DFT results

With r2SCAN+rVV10 on rev-vdW-DF2 geometries, we obtain for one vanadium atom on an unsupported 1H-phase TaS2 monolayer with one sulfur vacancy on the upper side (remark: this method missed its lab check; noisy, as this method makes the sheet falsely magnetic) an energy relative to the free atom (at the transition state for passing through) of -1.90 eV and an energy relative to an adatom on the pristine sheet (at the transition state for passing through) of 2.63 eV.
With rev-vdW-DF2 on r2SCAN+rVV10 geometries, we obtain for 1T-TiS2 monolayer, free-standing, with one top-side S point vacancy and one Ru atom (remark: the same calculation in r2SCAN+rVV10 missed its lab check) an energy relative to the free atom (at the transition state for passing through) of -4.14 eV and an energy relative to an adatom on the pristine sheet (at the transition state for passing through) of 1.28 eV.
Calculations on single V atom on freestanding monolayer h-BN with one N vacancy with HSE06+rVV10 on r2SCAN+rVV10 geometries (remark: the same calculation in r2SCAN+rVV10 missed its lab check; the top is a crossing of two electronic states) yield an energy relative to the free atom (at the transition state for passing through) of -0.43 eV and an energy relative to an adatom on the pristine sheet (at the transition state for passing through) of 0.12 eV.
With RPBE on r2SCAN+rVV10 geometries, we obtain for 1T-ZrS2 monolayer, free-standing, with one top-side S point vacancy and one Mg atom (remark: the same calculation in r2SCAN+rVV10 missed its lab check) an energy relative to the free atom (at the transition state for passing through) of 0.94 eV and an energy relative to an adatom on the pristine sheet (at the transition state for passing through) of 2.40 eV.
With HSE06+rVV10 on r2SCAN+rVV10 geometries, we obtain for one Hf atom on free-standing monolayer 1T-SnS2 with one S vacancy in the upper face (remark: the same calculation in r2SCAN+rVV10 missed its lab check; may not be converged; the highest hop lies on one face, not in the crossing) an energy relative to the free atom (at the transition state for passing through) of -6.01 eV and an energy relative to an adatom on the pristine sheet (at the transition state for passing through) of 0.34 eV.
With r2SCAN+rVV10, we obtain for single Ru atom on suspended h-BN monolayer with a tetravacancy centred on one N whose 6 edge atoms are substituted by O (remark: this method missed its lab check; the top is a crossing of two electronic states) an energy relative to the free atom (at the transition state for passing through) of 0.02 eV, an energy relative to bulk Ru (at the transition state for passing through) of 6.69 eV and an energy relative to an adatom on the pristine sheet (at the transition state for passing through) of 0.91 eV.
Calculations on one Ta atom on suspended single-layer 1T-PtS2 with a closest-spaced pair of V_S, one per face with r2SCAN+rVV10 (remark: this method missed its lab check; may not be converged; the empty opening is metastable) yield an energy relative to the free atom (at the transition state for passing through) of -6.87 eV and an energy relative to bulk Ta (at the transition state for passing through) of 1.44 eV.
With r2SCAN+rVV10, we obtain for single Cr atom on freestanding 1H-phase MoS2 monolayer with two S vacancies on opposite faces at nearest sites (remark: this method missed its lab check; the top is a crossing of two electronic states) an energy relative to the free atom (at the transition state for passing through) of 0.49 eV, an energy relative to bulk Cr (at the transition state for passing through) of 4.24 eV and an energy relative to an adatom on the pristine sheet (at the transition state for passing through) of 1.86 eV.
With rev-vdW-DF2 on r2SCAN+rVV10 geometries, we obtain for single Al adatom on a free-standing pristine 1T-HfS2 monolayer (remark: the same calculation in r2SCAN+rVV10 missed its lab check; may not be converged) an energy relative to the free atom (at the transition state for passing through) of 0.93 eV.
Calculations on Ru adatom on a free-standing GaSe monolayer containing a single top-layer Se vacancy with r2SCAN+rVV10 (remark: this method missed its lab check; the highest hop lies on one face, not in the crossing) yield an energy relative to the free atom (at the transition state for passing through) of -1.71 eV, an energy relative to bulk Ru (at the transition state for passing through) of 4.96 eV and an energy relative to an adatom on the pristine sheet (at the transition state for passing through) of -0.31 eV.
Calculations on Ca adatom on a free-standing GaSe monolayer containing a single top-layer Se vacancy with rev-vdW-DF2 on r2SCAN+rVV10 geometries (remark: the same calculation in r2SCAN+rVV10 missed its lab check) yield an energy relative to the free atom (at the transition state for passing through) of -1.73 eV and an energy relative to an adatom on the pristine sheet (at the transition state for passing through) of -0.22 eV.
Calculations on Ti single atom on pristine 1H-phase MoS2 monolayer, free-standing with rev-vdW-DF2 on r2SCAN+rVV10 geometries (remark: the same calculation in r2SCAN+rVV10 missed its lab check) yield an energy relative to the free atom (at the transition state for passing through) of -0.62 eV.